First-principles data

Q: What does DFT-PBEsol give for Ga3In2Bi5 (I-4m2) (+0.8% biaxial strain in the (100) plane)?
A: The density of states within about 0.2 eV of the Fermi level is 0.134 states/eV per atom, the energy relative to the unstrained cell is 0.866 meV/atom and the mean in-plane stress, positive in tension is 0.509 GPa.

Q: What does DFT-PBEsol give for SnCaNa2STe3 (No. 8) ((100) biaxial strain, ε = +2%)?
A: The energy relative to the unstrained cell is 1.932 meV/atom and the mean in-plane stress, positive in tension is 0.432 GPa.

Task: estimate the DFT-PBEsol result for GaAlCdSe2Te2 (No. 5) (remark: without LO-TO splitting).
Answer: top optical phonon 340 cm-1

Q: What does DFT-HSE06 give for CoTi2 (No. 140)?
A: The density of states within about 0.2 eV of the Fermi level is 0.727 states/eV per atom.

Task: estimate the SCAN+rVV10 result for wurtzite beryllium sulfide (No. 186) (at 3 GPa).
Answer: volume 14 Å³/atom

Task: estimate the r2SCAN+D3(BJ) result for HgLiI3 (No. 12).
Answer: energy of formation -1.0 eV/atom

Task: estimate the PET-OMAD-S (machine-learned potential) result for AlGaAg2Sr (No. 44) (remark: doubtful: it relaxed to a cell whose proportions differ from the given one's by over 8%).
Answer: lowest optical phonon at the zone centre (negative if imaginary) 64.64 cm⁻¹

Task: estimate the r2SCAN+D3(BJ) result for W4S3Se5 (No. 156) ((0001) biaxial strain, ε = -2.4%) (remark: without LO-TO splitting).
Answer: top optical phonon 432 cm-1

Q: What does rMS-RPBEl give for ZrTi2S3Se3 (P3m1)?
A: The density of states within about 0.2 eV of the Fermi level is 0.143 states/eV per atom.

Q: What does DFT-PBEsol give for B2Al4P5As (No. 156)?
A: The mean electron mass is 0.40 m_e.

Task: estimate the r2SCAN+SOC result for GaNiO3 (No. 194) ((11-20) biaxial strain, ε = +1%).
Answer: density of states within about 0.2 eV of the Fermi level 0.239 states/eV per atom, largest spin moment on one atom 0.999 μB and largest orbital moment on one atom, in size 0.047 μB

Q: What does PET-MAD-S 1.6 (machine-learned potential) give for WMo5Nb2 (No. 139)?
A: The energy of formation is -0.1 eV/atom.

Q: What does DFT-PBEsol give for Lu2RuNi3 (R-3m) (remark: without LO-TO splitting)?
A: The top optical phonon is 296 cm-1.

Task: estimate the DFT-HSE06 result for MoV2NbB4 (No. 38).
Answer: calculated band gap 0.0 eV

Task: estimate the DFT-HSE06 result for Fe3Ru3Ti2HfGe3 (No. 44).
Answer: calculated band gap 1.4 eV

Q: What does DFT-PBEsol give for ScCuSnS3 (P21/m)?
A: The mean distance from the Sc site to its 6 nearest neighbours is 2.590 Å.

Q: What does DFT-PBEsol give for RuMo3 (No. 123)?
A: The calculated band gap is 0.0 eV.
When RuMo3 (A15, Pm-3n) is measured, the band gap is 0 eV (a metal, no gap).

Task: estimate the DFT-r2SCAN result for CaIrRhO6 (P312) (on the lattice of BaIrRhO6) (remark: without LO-TO splitting).
Answer: top optical phonon 628 cm-1

Q: What does DFT-PBEsol give for In3GaP3As (Amm2) (+3% biaxial strain in the (001) plane, other dimensions held) (remark: without LO-TO splitting)?
A: The top optical phonon is 306 cm-1.

Q: What does DFT-r2SCAN give for SnAl5 (No. 65)?
A: The volume is 18 Å³/atom.

Q: What does DFT-HSE06 give for InTl2ScCl6 (No. 146) (under uniaxial strain of -1.5% in the [1-100] direction)?
A: The calculated smallest direct gap is 3.702 eV.

Q: What does DFT-r2SCAN give for CuAuCo2 (No. 123)?
A: The density is 12.16 g/cm³, the mean distance to the nearest neighbour is 2.559 Å, the lattice constant a is 3.620 Å, the lattice constant c is 3.944 Å and the mean distance from the Co site to its 12 nearest neighbours is 2.638 Å.

Q: What does r2SCAN+rVV10 give for PbFe (No. 191)?
A: The density of states within about 0.2 eV of the Fermi level is 0.561 states/eV per atom, the spin polarisation near the Fermi level is -24.83 % and the largest spin moment on one atom is 2.834 μB.

Q: What does MACE-MPA-0 (machine-learned potential) give for Au4RbKCs2Se4 (No. 44) (under uniaxial strain of +1% in the [100] direction) (remark: doubtful: it relaxed to a cell whose proportions differ from the given one's by over 8%)?
A: The energy relative to the unstrained cell is 0.398 meV/atom and the uniaxial stress, positive in tension is 0.331 GPa.

Q: What does PET-OMat-S (machine-learned potential) give for Ca6PtO8 (Fm-3m)?
A: The shear modulus (Hill average) is 61.05 GPa, the Young's modulus (Hill average) is 153.2 GPa, the elastic constant C11 is 200.3 GPa, the elastic constant C12 is 55.95 GPa, the elastic constant C44 is 54.59 GPa and the Poisson's ratio (Hill average) is 0.255.

Q: What does DFT (LDA) give for Sr3BaLi4P4 (No. 12)?
A: The hole mass (harmonic mean over directions) is 0.238 m_e, the shear modulus (Hill average) is 38.47 GPa, the Young's modulus (Hill average) is 91.99 GPa, the highest zone-centre vibration of the computed cell is 430.0 cm⁻¹, the energy of mixing from LiBaP and LiSrP in the P63/mmc structure is 6.050 meV/atom and the Poisson's ratio (Hill average) is 0.196.

Task: estimate the DFT-PBEsol result for Pt2B3 (No. 194).
Answer: energy of formation 0.1 eV/atom

Task: estimate the BEEF-vdW result for Mg3Ir2Fe (No. 123) (remark: not the ground state).
Answer: net moment 0.5 μB/atom

Task: estimate the B1WC result for Sn3AlC3N (No. 6).
Answer: calculated band gap 1.9 eV

Q: What does DFT-r2SCAN give for PdV2BaO8 (No. 147)?
A: The lattice constant a is 5.148 Å, the lattice constant c is 7.415 Å, the density is 4.622 g/cm³, the mean distance to the nearest neighbour is 1.826 Å, the shortest distance from V to its first shell of neighbours is 1.655 Å and the longest distance from V to its first shell of neighbours is 1.732 Å.

Task: estimate the DFT-r2SCAN result for Bi2AsS2 (No. 12).
Answer: mean distance from S to its nearest neighbour 2.591 Å

Q: What does PET-OMat-S+D3(BJ) (machine-learned potential) give for CGe2Si5 (No. 121) (shear strain of +2.25% between the [110] and [001] directions)?
A: The lowest optical phonon at the zone centre (negative if imaginary) is 136.9 cm⁻¹.